Computed values

HfNbCN in P4/mmm; MS2; volume per atom 11 Å³ per atom
Ta₃AlC₄ in Cmmm; MACE-MPA-0 (machine-learned potential); shear modulus (VRH average) 167.1 GPa; Hill Young's modulus E_H 426.9 GPa
3R-MoSe2 in R3m, -3% biaxial strain in the (0001) plane; HSE06@PBE; theoretical E_g^dir 2.101 eV [measured: unstrained MoSe2 (2H, P63/mmc): smallest direct gap = 1.6 eV]
Al3InP4 in P-43m; LDA; E_f -0.5 eV/atom
ordered Sr₀.₅Ca₀.₅ZrO₃ in P4/mmm; PBEsol (remark: doubtful: it includes the strain energy of another functional's geometry); E_f -3.4 eV/atom
Ga₃Te₂Se, nanosheet, +3% biaxial strain in its plane; PBE0@PBE (remark: doubtful); valence band maximum below the vacuum level 6.0 eV
InBN₂ in P3m1, at 6 GPa; HSE06; theoretical E_g^dir 1.866 eV
VCrCl₆, nanosheet; PBE; WF 5.8 eV